DFT results

GGA-PBEsol gives the band of the Si-O stretch of O bonded to Hf and Si (mixed with the Hf-O stretch of O bonded to Hf and Si; one mode per cell) at the reacting site after the step O-Hf(OMe)3* + H2S → O-Hf(OMe)2(SH)* + MeOH (earlier: Hf(OMe)4 monomer binds at O-H and loses OMe as MeOH) on hydroxylated α-cristobalite SiO₂(101) (single silanols, 4.9 OH/nm²) (in-plane cell area of 1.6 nm²) (remark: such values missed their lab check in r2SCAN+rVV10; the product may have lower forms) a harmonic frequency ω of 1032 cm-1.